Computed values

compound & system & method & minimum P-Al distance [Å] & minimum P-Sc distance [Å] & normal expansion relative to the clean grain boundary [Å] \\
\hline
substitutional P on Al sites at the Σ5 (310)[001] STGB in L1₂ Al$_{3}$Sc & GB solute coverage = 0.95 atoms nm⁻² & r2SCAN meta-GGA & 2.38 & 2.62 & 0.02 \\